Calculated properties

rhombohedral MgNiMn3O8 (R-3m) was studied in Boltzmann equation in r²SCAN+U (remark: without scattering by spins), where its lattice thermal conductivity anisotropy κ_max/κ_min at 300 K (r2SCAN+U, BTE) equals 2.22, its κ_lat along the lowest-conductivity axis (T = 300 K, BTE, r²SCAN+U) equals 10.28 W m-1 K-1 and its r2SCAN+U direction-averaged lattice thermal conductivity κL at 300 K equals 18.64 W m-1 K-1.
In experiments on GeSe2 (P21/c), the band gap is 2.5 eV (crystalline). In experiments on GeSe2 (amorphous), the density is 4.16 g/cm³ (293 K). orthorhombic GeSe2 (Ibam) was studied in HSE06+D3, where its calculated Eg (direct) equals 1.98 eV, its calculated density equals 4.67 g/cm3 and its energy relative to the most stable decomposition products equals 46 meV per atom.
monoclinic TiNb5C5 (Cm) was studied in r2SCAN meta-GGA, where its calculated bandgap equals 0.00 eV.
tetragonal NaAlSnS4 (I-4) was studied in HSE06 hybrid DFT, where its cell volume per atom equals 26.3 Å³/atom.
Within r2SCAN meta-GGA, monoclinic BaCdIn (C2/m) is found to have a magnetic moment of 0.00 Bohr magnetons per atom.
Within r²SCAN, for the best-conducting or the mean polarisation, LaIr (P63/mmc) (remark: above a zero of ε1 at 0.43 eV that is too damped to count) is found to have a lowest plasmon resonance energy (max-conductivity or avg. polarization) of 9.88 eV.
Cr2VTe4 (C2/m) was studied in r²SCAN+rVV10, where its magnetic moment equals 1.29 Bohr magnetons per atom.
Within PBEsol+DMFT at 600 K with no U on the anions, Co-åkermanite (Ca2CoSi2O7) is found to have an optical absorption edge of the insulator at α = 5 μm⁻¹ from dynamical mean-field theory of 5.2 eV, a DMFT absorption coefficient at 633 nm of 0.0 per μm, a DMFT reflectance at 633 nm of 8 %, an energy gap of the paramagnetic state in the DFT+DMFT calculation of optical properties of 3.1 eV and a DMFT-calculated solar absorptivity of the insulator at a film thickness of 200 nm of 0.00 %.